Ca2 Ir1 Pt1 Sn4 in Amm2, No. 38 by DFT (r2SCAN) → mean atomic volume 22.6 Å³/atom
K2MoO2(PO4) in Fmm2 by r²SCAN+U → mean atomic volume 14.2 Å³/atom
Co1 K2 O2 in P21/c, No. 14 by r²SCAN+U → mean atomic volume 19.1 Å³/atom
Co1 Hf1 Mg1 Pt1 in F-43m, No. 216 by DFT (r2SCAN) → mean atomic volume 16.0 Å³/atom